Calculated properties

When a neutral La vacancy (site 2 of 3) in La3Y2LuO9 (P3m1) (30-atom cell) is calculated with r²SCAN, the mean outward shift of the defect site's first shell of neighbours is 0.152 Å and the largest shift of a host atom is 0.248 Å.

When a neutral tantalum antisite on the titanium site (Ta_Ti) in orthorhombic Ti₂TaMoS₈ (Imm2, #44) (supercell of 24 atoms) is calculated with r2SCAN+D3(BJ)-ATM, the density of states within about 0.4 eV of the Fermi level is 0.485 states/eV per atom.

When Hf3ZrO8 (I-42m) is calculated with HSE, the computed widest gap near the Fermi level is 6.119 eV and the computed gap between filled and empty levels is 6.119 eV.

When the (100) surface of Rb2SrSnTe4 (I-42m) (13.0 Å film) is calculated with HSE, the mean distance to the nearest neighbour is 3.054 Å, the distance between the film's outermost nuclei is 11.92 Å and the shortest distance between two atoms is 2.756 Å.

When a neutral potassium monovacancy (V_K) (7-fold site) in orthorhombic K₂CuBr₃ (Pnma, #62) (48 atoms per supercell, pure elements as reference) is calculated with GGA-PBEsol, the formation energy is 3.23 eV.

When a sheet of CuV2F12 (P-1) (2 layers) is calculated with LDA, the largest spin moment on one atom is 0.659 μB.

We ran HSE on orthorhombic Nb₇ReRh₈ (Fmmm, #69) (short dopant–dopant distance) and found that its density of states within about 0.4 eV of the Fermi level is 0.613 states/eV per atom.

We ran LDA on the cubic Mn₂IrAl(110) surface (F4̄3m, #216) (4.1 Å thick film) and found that its work function is 4.16 eV.

We ran r²SCAN on the tetragonal ScRuIn(110) surface (I4mm, #107) (7.1 Å thick film) and found that its mean distance to the nearest neighbour is 2.692 Å, its distance between the film's outermost nuclei is 5.032 Å and its shortest distance between two atoms is 2.563 Å.

When monoclinic InSbNb₂O₈ (C2, #5) is calculated with HSE, the mean distance from In to its 8 nearest neighbours is 2.353 Å and the mean distance from Sb to its 8 nearest neighbours is 2.414 Å.

When a neutral phosphorus monovacancy (V_P) (site 3 of 5) in monoclinic Ba₂P₇Br (P2₁/m, #11) (40 atoms per supercell, pure elements as reference) is calculated with HSE (remark: doubtful: it includes the strain energy of another functional's geometry), the formation energy is 2.52 eV.

We ran HSE on an antimony substitutional on sulfur (Sb_S) (site 3 of 4) in monoclinic In₄SiS₄ (Cc, #9) (substitution level 1/16) and found that its computed widest gap near the Fermi level is 0.216 eV and its computed gap between filled and empty levels is 0.000 eV.